First-principles data

- interstitial Cu in amorphous SiOCN containing 11% H, mean over the most stable site of each cell: PBEsol on r2SCAN geometries (remark: not checked against measurements; the glass is a bond-switching model; inside a band) transition level above valence band (+2/+1) -0.69 eV
- substitutional Zr at the Cl site in a freestanding β-ZrNCl monolayer: dielectric-dependent range-separated hybrid r2SCAN (remark: depends on the cell's size; such values missed their lab check) transition level above valence band (+2/+1) 2.45 eV, transition level below conduction band (+2/+1) 1.43 eV, transition level relative to the vacuum level (+2/+1) -5.52 eV
- alpha-Si3N4 (P31c), Y on Si's site, on the 6c site with 4 N neighbours at a mean 1.74 Å: G0W0@r2SCAN + r2SCAN relaxation energies (remark: less sure for a partly filled d or f shell; the host's gap may be too narrow; not converged with the cell's size; not checked against measurements) transition level above valence band (0/-1) 1.56 eV
- tin interstitial embedded in the layer of an unsupported 1T-SnSe2 monolayer: r2SCAN+rVV10 (remark: a shallow level, mostly set by the cell's size; depends on the cell's size; the same atoms are lower as another defect; such values missed their lab check) transition level above valence band (+2/+1) 0.21 eV, transition level below conduction band (+2/+1) 0.90 eV, transition level relative to the vacuum level (+2/+1) -6.13 eV
- Si, indium-silicon pair (In_Si–Si_i), minimum-energy configuration at every charge state: DFT-r2SCAN (remark: one charge would lose its carrier to a band) transition level above valence band (+1/0) 0.78 eV, pressure coefficient of the transition level's height above the valence band (+1/0) -5 meV/GPa, pressure coefficient of the transition level's depth below the conduction band (+1/0) -12 meV/GPa
- intralayer In interstitial in free-standing monolayer InSe: r2SCAN+rVV10 with spin–orbit coupling (remark: such values missed their lab check) transition level above valence band (+2/+1) -0.79 eV, transition level below conduction band (+2/+1) 2.84 eV, transition level relative to the vacuum level (+2/+1) -7.03 eV
- free-standing single layer of 1T-PtSe2 with one Pt atom missing: r2SCAN+rVV10 (remark: such values missed their lab check) transition level above valence band (0/-1) 1.40 eV, transition level below conduction band (0/-1) 0.17 eV, transition level relative to the vacuum level (0/-1) -4.55 eV
- 4H-SiC, carbon-site fluorine (F_C), C_k site, net magnetic moment 0 μB when the charge is +1 and 1 μB when it is 0: DD-r2SCAN transition level above valence band (+1/0) 2.98 eV, transition level below conduction band (+1/0) 0.52 eV
- AlSb, tungsten interstitial defect (W_i): DFT-HSE06 (remark: a lower state may be missing; spin-orbit coupling matters here, and is left out; less sure for a partly filled d or f shell; a charge may not be stable; this method missed its lab check) transition level above valence band (+2/+1) 0.16 eV, transition level below conduction band (+2/+1) 1.60 eV
- W adsorbed on free-standing single-layer WSi2N4: rev-vdW-DF2 (remark: such values missed their lab check) transition level above valence band (+1/0) 0.73 eV, transition level below conduction band (+1/0) 1.35 eV, transition level relative to the vacuum level (+1/0) -4.62 eV, transition level above valence band (0/-1) 1.46 eV, transition level below conduction band (0/-1) 0.61 eV, transition level relative to the vacuum level (0/-1) -3.88 eV
- rutile (TiO2), titanium-site ruthenium (Ru_Ti): DFT-HSE06 (remark: less sure for a partly filled d or f shell; a charge may not be stable; the host's gap is unsure) transition level above valence band (+4/+3) 0.17 eV, transition level below conduction band (+4/+3) 3.24 eV, transition level above valence band (+3/+2) 0.48 eV, transition level below conduction band (+3/+2) 2.93 eV, transition level above valence band (+2/+1) 0.58 eV, transition level below conduction band (+2/+1) 2.83 eV
- corundum (Al2O3), oxygen-site vacancy (V_O), minimum-energy configuration at every charge state: DFT-HSE06 (remark: not checked against measurements) transition level above valence band (+2/+1) 3.46 eV, pressure coefficient of the transition level's height above the valence band (+2/+1) -19 meV/GPa, pressure coefficient of the transition level's depth below the conduction band (+2/+1) 71 meV/GPa
- monoclinic InGaZnO4 (No. 10), hafnium-zinc pair (Hf_In–Zn_Ga), ordered-cation model, ground-state structure for each q: HSEsol (remark: not checked against measurements) transition level above valence band (+1/0) 0.33 eV, pressure coefficient of the transition level's height above the valence band (+1/0) -13 meV/GPa, pressure coefficient of the transition level's depth below the conduction band (+1/0) 36 meV/GPa
- cubic ordered In0.75Al0.25As (No. 215), indium-site phosphorus (P_In), atomically ordered alloy: G0W0@r2SCAN + r2SCAN+rVV10 relaxation energies (remark: spin-orbit coupling matters here, and is left out; not converged with the cell's size; not checked against measurements) transition level above valence band (+2/+1) 0.72 eV, transition level above valence band (+1/0) 0.93 eV
- h-BN (No. 194), boron-site scandium (Sc_B): G0W0@r2SCAN + r2SCAN+rVV10 relaxation energies (remark: less sure for a partly filled d or f shell; may be too deep; the host's gap may be too narrow; not converged with the cell's size; not checked against measurements) transition level above valence band (0/-1) 5.59 eV
- a vacancy of Hf beside a vacancy of S in free-standing monolayer 1T-HfS2: dielectric-dependent range-separated hybrid r2SCAN (remark: one charge is never the lowest in HSE06 (negative U); such values missed their lab check) transition level above valence band (0/-1) 2.25 eV, transition level below conduction band (0/-1) 0.80 eV, transition level relative to the vacuum level (0/-1) -5.24 eV, transition level above valence band (-1/-2) 1.73 eV, transition level below conduction band (-1/-2) 1.32 eV, transition level relative to the vacuum level (-1/-2) -5.76 eV